silver gallium selenide (AgGa2Se4) [I-4] / DFT-HSE06 (remark: doubtful: it relaxed to a cell whose proportions differ from the given one's by over 8%) / mean density of states in a window of roughly ±0.4 eV centred on EF 0.504 states/eV per atom
titanium aluminum carbide 312 [P63/mmc], Cl replacing C, sublattice concentration 1/16 / DFT-r2SCAN / mean density of states in a window of roughly ±0.4 eV centred on EF 0.350 states/eV per atom
BaSrGa6AlIn [Imm2] / DFT-PBEsol (remark: doubtful) / mean density of states in a window of roughly ±0.4 eV centred on EF 0.303 states/eV per atom
In2PSb [P-1], Te replacing P (6-fold site), sublattice concentration 1/9 / OFR2 / mean density of states in a window of roughly ±0.4 eV centred on EF 0.331 states/eV per atom
Sr2Rh3Sn [R-3m], Bi substituting for Sn, 1 in 4 / DFT-PBEsol / mean density of states in a window of roughly ±0.4 eV centred on EF 0.669 states/eV per atom
intermetallic La2AgBi [P4/mmm], Cd replacing Ag, sublattice concentration 1/8 / optB88-vdW / mean density of states in a window of roughly ±0.4 eV centred on EF 0.835 states/eV per atom
intermetallic ZrAuAl2 [P4/mmm], neutral Al vacancy, periodic cell with 32 atoms / rVV10 / mean density of states in a window of roughly ±0.4 eV centred on EF 0.458 states/eV per atom
Ca2Pd4InSb3 [P-4m2], neutral Pd-on-Ca antisite, 30-atom cell / DFT-PBEsol / mean density of states in a window of roughly ±0.4 eV centred on EF 0.491 states/eV per atom